DFT results

- β-WB (111) (No. 63): r²SCAN oxygen adsorption energy calculated with the r²SCAN functional -0.86 eV, carbon adsorption energy calculated with the r²SCAN functional 1.99 eV, r2SCAN-calculated ΔΔE_ads(C − O) 2.845 eV
- monoclinic Ca₂Al₃Ge (20-1) (No. 8), slab: large: r²SCAN oxygen adsorption energy calculated with the r²SCAN functional -2.181 eV